Computed values

* SnInAg (#10): HSE06 ΔEf 0.03 eV/atom
* CoRuV6 (#200): optPBE-vdW ΔEf -0.22 eV/atom
* ordered GaP0.5As0.25Sb0.25 (#25): HSE06 ΔEf -0.39 eV/atom
* PdBaGeSi2 (#107): LAK ΔEf -0.35 eV/atom
* Cu2MnSnSSe3 (Cm): HSE06 ΔEf -0.59 eV/atom
* full-Heusler AlRh2Hf: LDA ΔEf -1.01 eV/atom
* HfV2N (P4/nmm): PBEsol ΔEf -0.95 eV/atom
* CsKLiBi (R3m): PET-OMat-S (machine-learned potential) ΔEf -0.36 eV/atom
* InCl2Br (Cm): r2SCAN+D3(BJ) ΔEf -1.37 eV/atom
* ZnZr4SiC2 (#187): r2SCAN ΔEf -0.75 eV/atom
* InClBr2 (#8): MS0 (remark: doubtful: it includes the strain energy of another functional's geometry) ΔEf -1.04 eV/atom
* TiBiCuS4 (#74): PBEsol ΔEf -0.75 eV/atom
* PtScY (#129): PBEsol ΔEf -0.89 eV/atom
* Ba4SiP (#123): LDA ΔEf -0.63 eV/atom
* ZnMg3O (#221): SevenNet-0 (machine-learned potential) ΔEf -0.84 eV/atom
* ordered AgBTe0.5SSe0.5 (#5): r2SCAN ΔEf -0.17 eV/atom
* AlHfZr6 (#187): HSE06 ΔEf -0.11 eV/atom
* ZrBaN2 (#129): r2SCAN ΔEf -1.59 eV/atom
* ZnRh2Ge (#225): PBEsol ΔEf -0.53 eV/atom
* PtAl7 (Fm-3m): HSE06 (remark: doubtful: it includes the strain energy of another functional's geometry) ΔEf -0.29 eV/atom
* SnNiTe2 (#166): r2SCAN ΔEf -0.08 eV/atom
* InTi2N (#194): PBEsol ΔEf -1.22 eV/atom
* CuNbTi2 (#225): AM05 ΔEf 0.01 eV/atom
* monoclinic GeAs (C2/m): MS1 (remark: doubtful: it includes the strain energy of another functional's geometry) ΔEf -0.04 eV/atom
* AuSrBaAs (#216): TM ΔEf -0.91 eV/atom
* CuNiZr (#107): MACE-MPA-0 (machine-learned potential) ΔEf -0.31 eV/atom
* TiAgYS4 (#74): r2SCAN ΔEf -1.54 eV/atom
* ZrHfNaN3 (#12): SOGGA (remark: doubtful: it includes the strain energy of another functional's geometry) ΔEf -1.53 eV/atom
* RuCd2 (P4/mmm): MACE-MPA-0 (machine-learned potential) ΔEf 0.27 eV/atom
* Sn2Rh3Sr (#183): LDA (remark: doubtful: it includes the strain energy of another functional's geometry) ΔEf -0.56 eV/atom
* Y2Sc4In2PN (I4/mmm): HSE06 ΔEf -1.03 eV/atom
* Nb4CN (I-4m2): PET-OMAD-S (machine-learned potential) ΔEf -0.74 eV/atom